Simulation summary

LAK on r²SCAN geometries gives an O atom (bonded to 3 In at 2.02 to 2.16 Å) in amorphous In-Ga-Zn-O (In:Ga:Zn = 2:1:1) (quenched sample no. 7, free of defects) (remark: such values missed their lab check; a learned potential made the glass; the sign means little, as η is near 1) a ¹⁷O C_Q of -4.02 MHz.

DFT (r2SCAN) gives an O atom (bonded to 1 In, 2 Ga and 1 Zn; 2.87 Å from the defect) at an O vacancy holding one H (charge +1; as H on metal; the missing O was bonded to 1 In and 2 Zn; nearest metals Zn at 1.8 Å, In at 2.2 Å, Zn at 2.9 Å, Ga at 3.1 Å and Ga at 3.2 Å) in low-density non-crystalline InGaZnO4 (mass density 5.24 g/cm³) (remark: such values missed their lab check; a learned potential made the glass) a ¹⁷O C_Q of -2.72 MHz and an electric field gradient asymmetry parameter of 0.21.

DFT (r2SCAN) predicts that an O atom (bonded to 3 In and 1 Ga; 3.91 Å from the defect) at interstitial H (charge -1; as H on metal; nearest metals Zn at 1.7 Å, Zn at 1.8 Å, In at 2.4 Å, In at 3.2 Å and Ga at 3.2 Å) in amorphous In-Ga-Zn-O (In:Ga:Zn = 4:2:3) (remark: such values missed their lab check; a learned potential made the glass; usually not the lowest form at this charge; includes a lasting rearrangement of the glass; the sign means little, as η is near 1) has a ¹⁷O C_Q of 1.56 MHz and an electric field gradient asymmetry parameter of 0.93.

LAK on r²SCAN geometries predicts that an O atom (bonded to 3 Ga and 1 Zn; 2.79 Å from the defect) at an O vacancy (charge 0; the missing O was bonded to 1 In and 2 Ga; nearest metals In at 1.1 Å, Ga at 1.5 Å, Ga at 3.2 Å, Ga at 3.3 Å and Ga at 3.4 Å) in amorphous In-Ga-Zn-O (In:Ga:Zn = 1:4:1) (remark: such values missed their lab check; a learned potential made the glass; includes a lasting rearrangement of the glass) has a ¹⁷O C_Q of 3.09 MHz.

LAK on r²SCAN geometries predicts that an O atom (bonded to 1 Ga and 3 Zn; 2.76 Å from the defect) at interstitial H (charge -1; as a hydroxyl; nearest metals Ga at 2.3 Å, Zn at 2.4 Å, Ga at 2.7 Å, Ga at 2.8 Å and Zn at 2.9 Å) in amorphous Ga-Zn-O with Ga:Zn = 1:2 (remark: such values missed their lab check; a learned potential made the glass; metals trap two of the electrons, and in HSE06 such forms are almost never as stable as charge +1) has a ¹⁷O C_Q of 1.70 MHz.

DFT (r2SCAN) predicts that an O atom (bonded to 4 Zn; 3.04 Å from the defect) at an O vacancy holding one H (charge +1; as H on metal; the missing O was bonded to 2 In and 2 Zn; nearest metals Zn at 1.8 Å, In at 2.1 Å, In at 2.3 Å, Zn at 2.5 Å and In at 3.1 Å) in amorphous In-Ga-Zn oxide (In:Ga:Zn = 1:1:2) (remark: such values missed their lab check; a learned potential made the glass) has a ¹⁷O C_Q of -2.07 MHz and an electric field gradient asymmetry parameter of 0.89.

DFT (r2SCAN) predicts that an O atom (bonded to 2 In and 1 Ga at 1.78 to 2.17 Å) in amorphous In-Ga-Zn-O (In:Ga:Zn = 2:2:1) (quenched sample no. 7, free of defects) (remark: such values missed their lab check; a learned potential made the glass) has a ¹⁷O C_Q of 4.69 MHz and an electric field gradient asymmetry parameter of 0.66.

LAK on r²SCAN geometries gives an O atom (bonded to 1 Ga and 2 Zn; to 1 In, 1 Ga and 2 Zn without the defect; 1.51 Å from the defect) at interstitial H (charge -1; as a hydroxyl; nearest metals Zn at 2.5 Å, Ga at 2.6 Å, Zn at 2.6 Å, Zn at 2.6 Å and In at 2.7 Å) in amorphous In-Ga-Zn-O (In:Ga:Zn = 3:1:2) (remark: such values missed their lab check; a learned potential made the glass; it may ionize in a larger cell; metals trap two of the electrons, and in HSE06 such forms are almost never as stable as charge +1; includes a lasting rearrangement of the glass; the sign means little, as η is near 1) a ¹⁷O C_Q of -2.93 MHz.

LAK on r²SCAN geometries predicts that an O atom (bonded to 4 In at 2.09 to 2.52 Å) in amorphous In-Ga-Zn-O (In:Ga:Zn = 2:1:3) (quenched sample no. 1, free of defects) (remark: such values missed their lab check; a learned potential made the glass) has a ¹⁷O C_Q of 1.57 MHz.

r²SCAN with semicore states predicts that an O atom (bonded to 2 In and 2 Ga at 1.83 to 2.38 Å) in amorphous In-Ga-Zn oxide (In:Ga:Zn = 3:1:1) (defect-free, quenched sample 1) (remark: such values missed their lab check; a learned potential made the glass) has a ¹⁷O C_Q of 2.04 MHz.

LAK on r²SCAN geometries gives an O atom (bonded to 3 Ga at 1.85 to 1.91 Å) in Ga2O3 in the amorphous phase (quenched sample no. 3, free of defects) (remark: such values missed their lab check; a learned potential made the glass) a ¹⁷O C_Q of 5.30 MHz.

LAK on r²SCAN geometries gives an O atom (bonded to 2 In and 1 Ga; to 3 In and 1 Ga without the defect; 3.95 Å from the defect) at an O vacancy holding one H (charge -1; as H on metal; the missing O was bonded to 2 In and 1 Ga; nearest metals In at 1.4 Å, In at 1.9 Å, Ga at 2.2 Å, In at 3.4 Å and In at 3.4 Å) in amorphous In-Ga oxide (In:Ga = 2:1) (remark: such values missed their lab check; a learned potential made the glass; metals trap two of the electrons, and in HSE06 such forms are almost never as stable as charge +1; the sign means little, as η is near 1) a ¹⁷O C_Q of -2.37 MHz.